Calculated properties

crystal, space group, case, functional, remark, result
Ir(111) surface with a (2×2) overlayer of O in fcc hollows at 0.25 ML coverage, -, "band of the bend of CH bonded to two C and Pt (mixed with the C-C stretch of CH bonded to two C and Pt; the 4th highest in wavenumber of 6 such; one mode per cell) at the reacting site after the step Pt(MeCp)Me3 → C9H15Pt* + H* (Pt(MeCp)Me3 dissociates at a C-H bond of the ring's methyl), cell area 1.0 nm²", r2SCAN+rVV10, the product may have lower forms, proportion of the band due to the named motion 52 %
amorphous In-Zn mixed oxide with a molar In-to-Zn ratio of 5:1, -, "O atom (bonded to 3 In; 3.09 Å from the defect) at an O vacancy (charge +2; the missing O was bonded to 3 In; nearest metals In at 2.3 Å, In at 2.4 Å, In at 2.4 Å, In at 3.2 Å and In at 3.5 Å)", LAK on r2SCAN geometries, such values missed their lab check; a learned potential made the glass, electric quadrupole coupling constant C_Q of the O-17 nucleus 4.39 MHz
ZnO:Br (P6₃mc) with [Br] = 5.9×10²⁰ cm⁻³ (1.39% of O sites), -, "non-SOC calculation, ordered array of neutral impurities, host at its undoped r2SCAN lattice constants", r²SCAN, not checked against measurements, impurity potential seen by electrons 0.54 eV from E_C at a crystal momentum transfer of 0.40 Å⁻¹ (rms matrix element × V_cell) 62 eV Å³
bare Pt(111) surface, -, "In atom (in CH3In; bonded to C, and to 3 Pt of the surface) of reacted InMe3 (split into CH3In (on Pt) and 2 × CH3 (on Pt)), surface coverage 0.94 nm⁻²", r2SCAN ΔSCF on r2SCAN+rVV10 geometries, "its lab check passed, but had no case like this; its calibration, in a metal, may not carry over; other products may be lower", "E_B(In 3d5/2) (E_F = 0, calibrated to one experimental line) 443.87 eV"
Si₄O₅N₂/Si(001), -, "Si atom (bonded to 1 F at 1.58 Å, 2 O at 1.64 to 1.65 Å and 1 N at 1.75 Å; bonded to the added F; 2.4 Å into the amorphous Si4O5N2 from the interface) at an O vacancy with added F (charge 0; spin moment 1 μB; 2.1 Å into the amorphous Si4O5N2 from the interface) in a stack", HSE06, one small model of the interface, IAO atomic charge of silicon in the electronic ground state 1.81 e
reconstructed clean C54-TiSi₂(001) after adsorption of 15.3 N per nm², -, 1.57 nm² surface cell, RPBE//r2SCAN+rVV10, "a rebuilt layer, which a real surface needn't reach", "work function (WF) 4.20 eV; work-function difference, modified minus unmodified surface -0.10 eV"
shorted metal-ferroelectric-metal structure of Pca2_1 Hf₀.₅Zr₀.₅O₂(001) with Ta-terminated TaN(111) as top and bottom electrodes, -, "thickness 8 cation planes, ordered alloy, NaCl-type TaN strained to the film, abrupt single-domain model, cubic fluorite as the polarization reference, top interface with 1/2 additional F per outermost cation, polarization down (away from the top)", HSE06 band edges on the r2SCAN+rVV10 line-up, this method missed its lab check; an electrode reconstructed, electron injection barrier at the electrode from which the polarization points away 1.78 eV; electron barrier Φ_e at the interface with positive bound polarization charge 2.22 eV; E_F − E_V at the interface that the polarisation points away from 4.00 eV; hole Schottky barrier height with polarization pointing toward the interface 3.56 eV
interstitial oxygen in amorphous indium gallium zinc oxide (In:Ga:Zn = 3:2:1), -, -, HSE06, a learned potential made the glass; not checked against measurements; it may sooner change its charge at most sites; a lower hop is often missed, "standard deviation over sites of the lowest single-hop barrier (charge 0, the O-O bond passes to another pair of O) 0.29 eV"
amorphous indium gallium zinc oxide with an atomic ratio of In:Ga:Zn = 1:3:6, -, "Ga atom (neighbours O at 1.82, 1.89 and 1.93 Å; nearest metal Zn at 2.72 Å; 2.33 Å from the defect) with the most spin in its sphere at an O vacancy holding one H (charge 0; as H on metal; the missing O was bonded to 1 In, 2 Ga and 1 Zn; nearest metals Zn at 1.7 Å, Ga at 1.9 Å, Ga at 2.3 Å, In at 2.7 Å and Ga at 3.2 Å)", HSE06 on r2SCAN geometries, a learned potential made the glass; it may ionize in a larger cell; this form is never the stable one in HSE06, local s spin magnetization inside the PAW sphere 0.119 electrons; p component of the local spin magnetization in the PAW sphere 0.095 electrons; d spin density integrated over the atom's PAW sphere 0.016 electrons
aqueous equilibrium [Ag(SO4)(H2O)3]⁻ ⇌ [Ag(SO4)(OH)]²⁻ + 2 H2O + H⁺, -, "ligand, in any protonation state: sulfate", ωB97M-V/C-PCM//B3LYP-D4 with no outer waters and a literature proton hydration energy, the same calculation in ωB97M-V/SMD missed its lab check; a structure keeps a stray imaginary mode, negative base-10 logarithm of the acid dissociation constant at 25 °C 14.3
tetragonal zirconium silicate, No. 141, "N replacing O, overall spin moment 1 μB when the defect charge is +2, 0 μB when it is +1, metastable arrangement when it is +2", r²SCAN, "one charge is never the lowest (negative U); the same atoms are lower as another defect; the spin is unsure; from an extrapolated curve; such barriers missed their lab check, and real ones can be far lower", "classical hole trapping barrier from configuration-coordinate potential energy curves, defect charge +1 before capture 0.19 eV; Marcus-theory energy barrier to hole capture, initial charge +1 0.20 eV"
reactant complex of the gas-phase oxidative addition Mo(EtCp)2 + CH3CH2I → Mo(C2H5)(EtCp)2I, -, S = 1, ωB97X-D3(BJ), -, scissile C–I bond distance 2.13 Å; MBO(C–I) for the bond broken during the reaction 1.03; Mo-C bond distance (bond that forms during the reaction) 4.08 Å; Mo–C Mayer BO (bond made in the reaction) 0.00; Mo-I bond distance (bond that forms during the reaction) 4.50 Å; Mo–I Mayer BO (bond made in the reaction) 0.02
gaseous RuCl(CO)3, -, name: tricarbonylchlororuthenium, binary-encounter-Bethe (BEB) theory on G0W0 levels//ωB97X-D3(BJ), not checked against measurements, total EI cross section (10 eV) 0.154 Å²; total EI cross section (12 eV) 1.13 Å²; total EI cross section (15 eV) 3.04 Å²; total EI cross section (20 eV) 6.40 Å²; total EI cross section (30 eV) 12.0 Å²; total EI cross section (50 eV) 16.7 Å²
cubic copper, No. 225, "B adatom on the (111) surface, unreconstructed stepped (332), B-step geometry (close-packed, triangular microfacet), terraces of 11.7 Å, B adsorbed at the step at one per 7.6 Å, bonded Cu: 1 at the step foot, 2 at the step edge, 2 on the terrace", RPBE on rescaled PBEsol geometries, not checked against measurements, relative energy ΔE with respect to the most favorable terrace site -0.75 eV
H transfer from adsorbed CH₃N to the Ni/Si-terminated NiSi(010) surface (unit cell with b < a < c) to give CH₂N* and H*, -, -, RPBE//rev-vdW-DF2, not checked against measurements, reaction energy with each species adsorbed separately 0.60 eV
magnesium oxide, -, "pair made of F replacing O and a missing Mg atom, charge 0, spin 1/2, about C4v symmetry, nucleus: O with 6 Mg at 2.08 to 2.14 Å, 2.94 Å from the atom with the most spin, mean of 4 alike", HSE06, "HSE06, which gave the structure, may spread the hole too far", integrated p spin density inside the atomic PAW sphere 0.024 electrons
(101) surface of α-cristobalite SiO₂ with a single-silanol density of 4.9 nm⁻², -, "surface O atom (bonded to Si, and to Al of the adsorbate; 0.3 Å below the adsorbate-free surface's top heavy atom) beside the adsorbed product of the step O-AlEt2* → O-Al(CH2CH2)* + C2H6 (earlier: AlEt3 monomer binds at O-H and loses Et as C2H6), surface coverage 0.61 nm⁻²", r2SCAN ΔSCF on r2SCAN+rVV10 geometries, "its lab check passed, but had no case like this; the product may have lower forms", "E_B(O 1s) (adsorbate-free surface E_vac = 0, calibrated to one experimental line) 536.94 eV; oxygen 1s core-electron binding energy shift (ΔCEBE) from the same level in the substrate -1.03 eV; initial-state part of BE(O 1s) − BE(substrate O 1s) -0.89 eV; screening component of the substrate-referenced oxygen 1s binding-energy shift -0.14 eV"
H₂SO₄-facilitated splitting of the Si–N linkage of SiF₃-NHSiH₃ (a molecular model of silicon nitride) by water in aqueous media, -, "associative reaction path, 1 M etchant as a preformed complex, 3 added explicit waters", ωB97M-V/C-PCM//B3LYP-D4, "this method missed its lab check; rough, as its top isn't a saddle; ωB97M-V's Si-N barriers are far below those from measured etch rates", "effective activation Gibbs energy at 25 °C (maximum rise above the lowest preceding minimum, reactants and off-path minima included) 51.6 kJ/mol"
AlN in the zinc blende structure with As on 2.08% of anion sites, -, "relaxed lattice, Al₄₈N₄₇As simulation cell", r2SCAN+rVV10, not checked against measurements, cell length a 4.391 Å
gaseous InMe2(iPr-amd), -, "name: (N,N'-diisopropylacetamidinato)dimethylindium", G0W0@ωB97X-D3(BJ)//ωB97X-D3(BJ), -, "E_B of occupied level 1 (numbered from the HOMO, degenerate levels grouped) 7.7 eV"
amorphous Ga-Zn mixed oxide with a molar Ga-to-Zn ratio of 1:1, -, "O atom (bonded to 2 Ga and 1 Zn; 1.75 Å from the defect) at interstitial H (charge +1; as a hydroxyl; nearest metals Ga at 2.4 Å, Zn at 2.4 Å, Ga at 2.7 Å, Ga at 2.7 Å and Zn at 2.9 Å)", HSE06 on r2SCAN geometries, such values missed their lab check; a learned potential made the glass; includes a lasting rearrangement of the glass, electric quadrupole coupling constant C_Q of the O-17 nucleus -4.29 MHz
silicon, -, "pair made of a substitutional Al atom and a substitutional Ga atom, total spin moment of 0 μB in the 0 charge state and 1 μB in the -1 charge state", DD-r2SCAN, such values missed their lab check, "vertical transition energy for radiative electron capture, initial charge state 0 0.49 eV; Franck-Condon photoionization energy for electron release from charge -1 0.91 eV; photon energy of vertical emission on hole capture at charge -1, if radiative 0.24 eV; vertical photoionization energy for hole emission from charge state 0 0.66 eV"
wurtzite AlN with Ga on 4.17% of the cation sites and Gd on 4.17% of the cation sites, -, "stress-free, one quasi-random Al44Ga2Gd2N48 cell, single domain", PBEsol, not checked against measurements, "stress-form piezoelectric constant (e33) 1.57 C m⁻²; stress-form piezoelectric constant (e31) -0.63 C m⁻²; stress-form piezoelectric constant (e15) -0.37 C m⁻²; e31,f -1.15 C m⁻²"
β-Si₃N₄(101̄0) functionalized with NH₂ at 4.5/nm² and NH at 4.5/nm², -, "band of the C-H stretch of CH3 bonded to N (the higher in wavenumber of 2 such; one mode per cell) at the reacting site after the step N-H* + Hf(NMe2)4 → N-Hf(NMe2)3* + HNMe2, cell area 1.3 nm²", r2SCAN+rVV10, such values missed their lab check in r2SCAN+rVV10; the product may have lower forms, harmonic vibrational frequency 3068 cm⁻¹; band position with Morse anharmonic correction 2939 cm⁻¹; harmonic frequency with H replaced by D 2265 cm⁻¹
F transfer to the surface (MoF₆* → MoF₅* + F*) on the Si-terminated (112) slab of tetragonal MoSi₂ with a preadsorbed H layer of 7.3 atoms nm⁻², -, surface cell area 1.24 nm², rev-vdW-DF2, "this method missed its lab check on clean surfaces' barriers; the layer rearranges into a higher form than its reference, and a lower one may exist; a ligand has nearly left the adsorbed molecule; the surface itself rearranges; the saddle is mainly another motion than the bond's breaking", activation energy from the adsorbed reactant 0.32 eV
diamond (carbon), -, "C self-interstitial, total spin moment of 0 μB in the 0 charge state and 1 μB in the -1 charge state", r²SCAN, the spin is unsure; may be a broken-symmetry spin state, ΔQ (0/-1) 0.23 amu^½ Å; maximum displacement of any atom between the q = 0 and q = -1 geometries 0.02 Å
one Sc atom on free-standing monolayer h-BN with a four-atom hole (one N and its three neighbours) whose 6 rim atoms each carry one H, -, -, RPBE on r2SCAN+rVV10 geometries, not checked against measurements; a lower state that displaces an atom of the sheet isn't counted, barrier to cross the sheet from its most stable binding site 0.82 eV
Cl on O's site in amorphous In-Ga-Zn oxide (In:Ga:Zn = 5:1:6), -, "at an O site originally bonded to Zn at 1.94 Å, Zn at 1.97 Å, Zn at 2.03 Å, In at 2.10 Å", DD-PBE0, a learned potential made the glass; not checked against measurements; one site in one model; includes a lasting rearrangement of the glass, "ΔE_rxn of O vacancy filling (½Cl₂ reference, charge 0 → +1, E_F = E_C, negative when favored) -1.90 eV; ΔE_rxn of O vacancy filling (½Cl₂ reference, charge +2 → +1, E_F = E_C, negative when favored) -1.90 eV"
O vacancy holding one H in amorphous In-Sc oxide (In:Sc = 5:1), -, "5 sites able to capture electrons sampled, E_F − E_CBM = 0", HSE06, a learned potential made the glass; not checked against measurements, fraction of sites where charge state +1 has the lowest formation energy 100 %
wurtzite AlN, P63mc, "Sr on Al's site, net spin 1 μB at charge 0 and 0 μB at charge -1", DD-r2SCAN, such values missed their lab check, "vertical transition energy for radiative electron capture, initial charge state 0 3.89 eV; Franck-Condon photoionization energy for electron release from charge -1 5.67 eV; photon energy of vertical emission on hole capture at charge -1, if radiative 0.98 eV; vertical photoionization energy for hole emission from charge state 0 2.76 eV"
amorphous In-Ga mixed oxide with a molar In-to-Ga ratio of 1:2, -, "O atom (bonded to 3 In and 1 Ga at 1.98 to 2.37 Å), melt-quench model no. 7, without defects", r²SCAN, such values missed their lab check; a learned potential made the glass, electric quadrupole coupling constant C_Q of the O-17 nucleus 3.23 MHz; EFG tensor asymmetry 0.22
Si vacancy near the interface between SiO₂ and relaxed Si₀.₂₅Ge₀.₇₅(001), -, "Si₀.₂₅Ge₀.₇₅ side of interface 1, d = 2.4 Å, NN = 2 Ge + 2 Si", HISS, one site in one model; shallow levels aren't counted; includes a wider rearrangement of the stack, energetically favoured charge state with E_F at the top of the Si₀.₂₅Ge₀.₇₅ valence band 0.00 e; stable charge state at the CBM of Si₀.₂₅Ge₀.₇₅ -2 e